## tantalum(IV) selenide, 2D sheet
PBE results
E_vac − E_F: 5.4 eV

## MoRuN2 [P63/mmc], (11-20) surface, 7.1 Å film
PBEsol results
E_vac − E_F: 4.6 eV

## NiPd, (110) film, about 8 Å thick ({100} on the underlying cubic axes), with Au for the outermost Ni
r2SCAN results
E_vac − E_F: 5.2 eV

## Ag [Fm-3m], (111) surface, 12.0 Å film
PBEsol results
E_vac − E_F: 4.6 eV
measured: work function 4.46 eV (single crystal, (111) face)

## PdAu, (11-20) thin film, approximately 7 Å thick, {110} in cubic notation, with nickel replacing the outermost palladium
PBEsol results
E_vac − E_F: 5.1 eV

## BiSbSeTe2, Zn substituting for Sb in a sheet, 25% Zn
PBEsol results
E_vac − E_F: 5.4 eV

## potassium chromium disulfide [R-3m, rhombohedral], (11-20) facet, 5.4 Å thick film
LDA results
E_vac − E_F: 3.1 eV

## CoCu2 [Fm-3m], (110) surface, 3.9 Å film
PBE results
E_vac − E_F: 4.4 eV

## Sn3S4Se2, P-for-S substitution (site 2 of 4) in a sheet, on 1 of 12 sublattice sites
PBEsol results
remark: doubtful
E_vac − E_F: 5.9 eV

## Cu3Ti-type Cu3Sn, (1 0 0) facet, 8.5 Å thick film
PBEsol results
E_vac − E_F: 4.7 eV

## ordered TaSe1.5S0.5, 2D sheet
PBEsol results
E_vac − E_F: 5.5 eV

## PdSi, (001) film, about 12 Å thick, with Al for the outermost Si
PBEsol results
E_vac − E_F: 4.1 eV

## L12 AuCu3 [Pm-3m], (111) surface, 8.6 Å film
PBEsol results
E_vac − E_F: 5.0 eV

## KFe2S3 [Cmcm, orthorhombic], (1 1 0) facet, 6.7 Å thick film
r2SCAN results
remark: doubtful
E_vac − E_F: 3.9 eV

## niobium diarsenide [C2/m, monoclinic], (0 1 0) facet, 5.1 Å thick film
PBE results
E_vac − E_F: 4.4 eV

## MnRuP2 [Pmc2_1, orthorhombic], (0 1 0) facet, 18.3 Å thick film
PBE results
E_vac − E_F: 4.2 eV